{"formula": "InMnGaF6", "sg": "P312", "case": "+3% (0001) biaxial strain", "xc": "HSE06+SOC", "largest atomic spin magnetic moment [μB]": 4.657, "maximum magnitude of the site-projected orbital moment [μB]": 0.000}
{"formula": "Sr2CaI6", "sg": "P-62m", "xc": "r2SCAN", "Γ-point frequency of the computational cell's topmost phonon branch [cm⁻¹]": 134.0}
{"formula": "CdCo2O3", "sg": "P3m1", "xc": "PBEsol", "remark": "not the ground state", "bulk modulus [GPa]": 129}
{"formula": "MgY2O4", "sg": "Cmcm", "xc": "r2SCAN", "remark": "without LO-TO splitting", "highest Γ-point phonon frequency [cm⁻¹]": 590}
{"formula": "Ag2MgGeS2Se2", "sg": "Fmm2", "xc": "B1WC", "calculated direct gap E_g,dir [eV]": 1.429}
{"formula": "Li4RaSb2", "sg": "R-3m", "case": "+1% biaxial strain in the (0001) plane", "xc": "HSEsol", "remark": "without LO-TO splitting", "highest Γ-point phonon frequency [cm⁻¹]": 355}
{"formula": "ZrPt4Sn", "sg": "F-43m", "xc": "PBEsol", "remark": "without LO-TO splitting", "highest Γ-point phonon frequency [cm⁻¹]": 270}
{"formula": "K4Pd2SO5", "sg": "Cm", "xc": "PBEsol", "remark": "doubtful: the cell and its end members may not have kept one structure", "alloy formation enthalpy from the C2/m parent compounds K2PdO3 and K2PdS3 [meV atom⁻¹]": 51.06}